{"compound": "HfNiSi2", "space_group": "Pmma, orthorhombic", "system": "under 6 GPa pressure", "method": "GGA-PBE", "density of states within about 0.2 eV of the Fermi energy [states/eV per atom]": 0.454}
{"compound": "ZrNbF6", "space_group": "Fm-3m, cubic", "method": "GGA-PBE", "density of states within about 0.2 eV of the Fermi energy [states/eV per atom]": 1.089}
{"compound": "NbOTe", "system": "sheet, cell parameters taken from NbOSe", "method": "PW91", "density of states within about 0.2 eV of the Fermi energy [states/eV per atom]": 1.133}
{"compound": "nickel trialuminide (NiAl3)", "space_group": "Imm2, orthorhombic", "method": "r²SCAN", "density of states within about 0.2 eV of the Fermi energy [states/eV per atom]": 0.370, "mean Fermi speed [10⁵ m/s]": 7.224}
{"compound": "FeBC", "space_group": "P63mc", "system": "on the lattice of OsBC", "method": "optB86b-vdW", "density of states within about 0.2 eV of the Fermi energy [states/eV per atom]": 0.350, "DOS spin polarization near E_F [%]": -36.92, "highest spin magnetic moment among all atomic sites [Bohr magnetons]": 2.702}
{"compound": "CdCoO3", "space_group": "P4/mmm, tetragonal", "method": "PBE+U", "density of states within about 0.2 eV of the Fermi energy [states/eV per atom]": 0.429, "DOS spin polarization near E_F [%]": -59.50, "highest spin magnetic moment among all atomic sites [Bohr magnetons]": 1.981}
{"compound": "ZrSnSe4", "system": "sheet, -0.5% uniaxial strain along the shortest lattice vector", "method": "GGA-PBEsol", "density of states within about 0.2 eV of the Fermi energy [states/eV per atom]": 0.196, "elastic strain energy [meV atom⁻¹]": 0.113, "uniaxial stress as force per unit width (positive for tension) [N/m]": -0.229}
{"compound": "Be", "space_group": "P63/mmc", "system": "+1.6% biaxial strain in the (0001) plane", "method": "GGA-PBE", "density of states within about 0.2 eV of the Fermi energy [states/eV per atom]": 0.061, "elastic strain energy [meV atom⁻¹]": 4.735, "average of the two in-plane principal stresses (tension taken as positive) [GPa]": 5.830}